Simulation summary

According to SevenNet-l3i5 (machine-learned potential), Ca6SiGeO2 (space group P4/mmm) has a ΔHf of -1.52 eV atom⁻¹.

According to MACE-MPA-0 (machine-learned potential), Ni3Pd (space group I4/mmm) has a lowest optical-branch frequency at the BZ center (negative for an imaginary mode) of 119.5 cm⁻¹.

According to PET-OMat-S (machine-learned potential), Au5Al (space group P4/mmm) has a stiffness matrix element C11 of 116.9 GPa, a stiffness matrix element C12 of 108.6 GPa, a stiffness matrix element C13 of 126.7 GPa, a stiffness matrix element C33 of 186.9 GPa and a stiffness matrix element C44 of -25.80 GPa.

According to HSE06, Hg4GeSTe4 (space group I4mm) (cell parameters taken from Pb4GeSTe4) has a calculated energy gap of 0.00 eV.

According to r2SCAN, Mg2LaTaO6 (space group R-3) (uniaxial strain ∥ [11-20]: +3%) has an average volume per atom of 13.0 A^3/atom.

According to LDA, Ge3P4 (space group P-43m) has a ΔHf of 0.04 eV atom⁻¹.

At the r2SCAN level, SnPt2SeS2 (space group C2/m) shows a ΔHf of -0.46 eV atom⁻¹.

According to r2SCAN, YRu3B2 (space group P6/mmm) has an a-axis lattice constant of 5.474 Å, a lattice constant c of 3.022 Å, a calculated density of 8.762 g/cm^3 and a mean nearest-neighbor separation of 2.325 Å. Experiment gives YRu3B2 (P6/mmm) a = 5.471 Å (hexagonal CeCo3B2 type).

At the PBEsol level, SrFe2Ga5 (space group Immm) shows a lowest optical-branch frequency at the BZ center (negative for an imaginary mode) of 61.32 cm⁻¹.

At the PBEsol level, CrMn3Ni2 (space group Amm2) shows an average volume per atom of 10.4 A^3/atom.

At the HSE06 level, Sc5AgSe8 (space group I-4) shows a ΔHf of -1.70 eV atom⁻¹.

At the r2SCAN level, MnPb4 (space group Fmmm) (+2% (001) biaxial strain, out-of-plane dimension fixed) (remark: not the ground state) shows a mean nearest-neighbor separation of 2.962 Å, a shortest Pb–neighbor distance in the first coordination shell of 2.962 Å and a maximum distance from Pb to its first-shell neighbors of 3.431 Å.